Calculated properties

Zn0.41Ga0.32In0.27O1.295 glass
functional: r²SCAN+rVV10
remark: a learned potential made the glass
ρ: 5.815 g/cc
Young's modulus: 102 GPa
mean cationic coordination number ⟨CN⟩: 4.66
average nearest-neighbor bond length: 2.013 Å
formation energy: -1.77 eV/atom

Ge15S10Se38Te37 glass
functional: r²SCAN+rVV10
remark: a learned potential made the glass
ρ: 4.728 g/cc
Young's modulus: 16.9 GPa
average coordination number Z: 2.36
average nearest-neighbor bond length: 2.499 Å
formation energy: -0.0466 eV/atom

In0.61Ga0.29Si0.1O1.55 glass
functional: r²SCAN+rVV10
remark: a learned potential made the glass
ρ: 5.927 g/cc
Young's modulus: 99.7 GPa
mean cationic coordination number ⟨CN⟩: 5.14
average nearest-neighbor bond length: 2.046 Å
formation energy: -1.97 eV/atom

amorphous Zn50Sn38Ga12 oxide
functional: r²SCAN+rVV10
remark: a learned potential made the glass
ρ: 6.101 g/cc
Young's modulus: 117 GPa
mean cationic coordination number ⟨CN⟩: 5.05
average nearest-neighbor bond length: 2.025 Å
formation energy: -1.72 eV/atom

amorphous Al94Nb6 oxide
functional: r²SCAN+rVV10
remark: a learned potential made the glass
ρ: 3.337 g/cc
Young's modulus: 159 GPa
mean cationic coordination number ⟨CN⟩: 4.69
average nearest-neighbor bond length: 1.826 Å
formation energy: -3.19 eV/atom

Ti0.88Hf0.12O2 glass
functional: r²SCAN+rVV10
remark: a learned potential made the glass
ρ: 4.608 g/cc
Young's modulus: 129 GPa
mean cationic coordination number ⟨CN⟩: 5.75
average nearest-neighbor bond length: 1.960 Å
formation energy: -3.35 eV/atom

Bi0.46W0.4Te0.14O2.17 glass
functional: r²SCAN+rVV10
remark: a learned potential made the glass
ρ: 7.014 g/cc
Young's modulus: 39.7 GPa
mean cationic coordination number ⟨CN⟩: 5.29
average nearest-neighbor bond length: 2.115 Å
formation energy: -1.80 eV/atom

In0.35Sn0.3Al0.2Ga0.15O1.65 glass
functional: r²SCAN+rVV10
remark: a learned potential made the glass
ρ: 5.999 g/cc
Young's modulus: 129 GPa
mean cationic coordination number ⟨CN⟩: 5.41
average nearest-neighbor bond length: 2.040 Å
formation energy: -2.08 eV/atom

As27S73 glass
functional: r²SCAN+rVV10
remark: a learned potential made the glass
ρ: 2.746 g/cc
Young's modulus: 13.6 GPa
average coordination number Z: 2.26
average nearest-neighbor bond length: 2.219 Å
formation energy: -0.00673 eV/atom

Al0.38In0.26Sn0.24Zn0.12O1.56 glass
functional: r²SCAN+rVV10
remark: a learned potential made the glass
ρ: 5.412 g/cc
Young's modulus: 124 GPa
mean cationic coordination number ⟨CN⟩: 5.11
average nearest-neighbor bond length: 1.994 Å
formation energy: -2.28 eV/atom

Si0.59Sr0.3K0.06P0.05O1.635 glass
functional: r²SCAN+rVV10
remark: a learned potential made the glass
ρ: 3.099 g/cc
Young's modulus: 54.0 GPa
mean cationic coordination number ⟨CN⟩: 5.07
average nearest-neighbor bond length: 2.130 Å
formation energy: -3.06 eV/atom

Lu0.5La0.39Al0.11O1.5 glass
functional: r²SCAN+rVV10
remark: a learned potential made the glass
ρ: 7.408 g/cc
Young's modulus: 108 GPa
mean cationic coordination number ⟨CN⟩: 5.97
average nearest-neighbor bond length: 2.294 Å
formation energy: -3.66 eV/atom

Ta0.5Ti0.2Te0.3O2.25 glass
functional: r²SCAN+rVV10
remark: a learned potential made the glass
ρ: 6.332 g/cc
Young's modulus: 78.5 GPa
mean cationic coordination number ⟨CN⟩: 5.20
average nearest-neighbor bond length: 1.955 Å
formation energy: -2.54 eV/atom

Zr0.51Si0.35Hf0.14O2 glass
functional: r²SCAN+rVV10
remark: a learned potential made the glass
ρ: 4.890 g/cc
Young's modulus: 106 GPa
mean cationic coordination number ⟨CN⟩: 5.51
average nearest-neighbor bond length: 1.999 Å
formation energy: -3.39 eV/atom

Ta0.52Ga0.26Ti0.22O2.13 glass
functional: r²SCAN+rVV10
remark: a learned potential made the glass
ρ: 6.378 g/cc
Young's modulus: 92.3 GPa
mean cationic coordination number ⟨CN⟩: 5.25
average nearest-neighbor bond length: 1.940 Å
formation energy: -2.85 eV/atom

Ge31Sb22Se47 glass
functional: r²SCAN+rVV10
remark: a learned potential made the glass
ρ: 5.058 g/cc
Young's modulus: 26.6 GPa
average coordination number Z: 2.88
average nearest-neighbor bond length: 2.554 Å
formation energy: -0.0996 eV/atom

amorphous Al39B32Si18K11 oxide
functional: r²SCAN+rVV10
remark: a learned potential made the glass
ρ: 2.383 g/cc
Young's modulus: 56.1 GPa
mean cationic coordination number ⟨CN⟩: 4.23
average nearest-neighbor bond length: 1.898 Å
formation energy: -2.88 eV/atom

amorphous Si58B42 oxynitride with 16% N
functional: r²SCAN+rVV10
remark: a learned potential made the glass
ρ: 2.239 g/cc
Young's modulus: 68.4 GPa
mean cationic coordination number ⟨CN⟩: 3.56
average nearest-neighbor bond length: 1.555 Å
formation energy: -2.44 eV/atom

Co38Fe51Zr11 glass
functional: r²SCAN
remark: a learned potential made the glass
ρ: 7.945 g/cc
average coordination number Z: 12.7
average nearest-neighbor bond length: 2.636 Å
formation energy: 0.00794 eV/atom

amorphous In37Ga32Zn31 oxide
functional: r²SCAN+rVV10
remark: a learned potential made the glass
ρ: 6.099 g/cc
Young's modulus: 102 GPa
mean cationic coordination number ⟨CN⟩: 4.90
average nearest-neighbor bond length: 2.035 Å
formation energy: -1.80 eV/atom

Zr0.35Hf0.34Y0.31O1.845 glass
functional: r²SCAN+rVV10
remark: a learned potential made the glass
ρ: 6.782 g/cc
Young's modulus: 140 GPa
mean cationic coordination number ⟨CN⟩: 6.51
average nearest-neighbor bond length: 2.184 Å
formation energy: -3.77 eV/atom

Si0.82Ba0.18O1.82 glass
functional: r²SCAN+rVV10
remark: a learned potential made the glass
ρ: 2.967 g/cc
Young's modulus: 58.3 GPa
mean cationic coordination number ⟨CN⟩: 4.58
average nearest-neighbor bond length: 1.968 Å
formation energy: -3.05 eV/atom

amorphous La53Zr40Ge7 oxide
functional: r²SCAN+rVV10
remark: a learned potential made the glass
ρ: 5.906 g/cc
Young's modulus: 101 GPa
mean cationic coordination number ⟨CN⟩: 6.51
average nearest-neighbor bond length: 2.323 Å
formation energy: -3.60 eV/atom

amorphous Si18As7Se40.5S34.5
functional: a learned potential
ρ: 2.819 g/cc
number density of atoms: 31.82 atoms/nm³
MCN: 2.437

La0.92Al0.08O1.5 glass
functional: r²SCAN+rVV10
remark: a learned potential made the glass
ρ: 6.026 g/cc
Young's modulus: 78.7 GPa
mean cationic coordination number ⟨CN⟩: 6.11
average nearest-neighbor bond length: 2.415 Å
formation energy: -3.63 eV/atom

Si0.53Mg0.33Y0.14OxNy glass (N/(N+O) = 0.36)
functional: a learned potential
ρ: 3.232 g/cc
number density of atoms: 81.78 atoms/nm³
mean cationic coordination number: 4.636

In0.44Ga0.28Sn0.15Si0.13O1.64 glass
functional: r²SCAN+rVV10
remark: a learned potential made the glass
ρ: 5.785 g/cc
Young's modulus: 99.2 GPa
mean cationic coordination number ⟨CN⟩: 5.13
average nearest-neighbor bond length: 2.020 Å
formation energy: -2.00 eV/atom

As17Se21Te62 glass
functional: r²SCAN+rVV10
remark: a learned potential made the glass
ρ: 5.309 g/cc
Young's modulus: 17.8 GPa
average coordination number Z: 2.30
average nearest-neighbor bond length: 2.675 Å
formation energy: 0.0887 eV/atom

Si0.77Ca0.23OxNy glass (N/(N+O) = 0.18)
functional: r²SCAN+rVV10
remark: a learned potential made the glass
ρ: 2.638 g/cc
Young's modulus: 87.1 GPa
mean cationic coordination number ⟨CN⟩: 4.42
average nearest-neighbor bond length: 1.888 Å
formation energy: -2.69 eV/atom

As42Ge13Se20Te25 glass
functional: r²SCAN+rVV10
remark: a learned potential made the glass
ρ: 4.927 g/cc
Young's modulus: 21.9 GPa
average coordination number Z: 2.70
average nearest-neighbor bond length: 2.523 Å
formation energy: 0.0238 eV/atom

B24Co24Fe52 glass
functional: r²SCAN
remark: a learned potential made the glass
ρ: 7.539 g/cc
average coordination number Z: 12.1
average nearest-neighbor bond length: 2.431 Å
formation energy: -0.00359 eV/atom

Hf0.57La0.23Ti0.2O1.885 glass
functional: r²SCAN+rVV10
remark: a learned potential made the glass
ρ: 7.608 g/cc
Young's modulus: 115 GPa
mean cationic coordination number ⟨CN⟩: 6.41
average nearest-neighbor bond length: 2.182 Å
formation energy: -3.68 eV/atom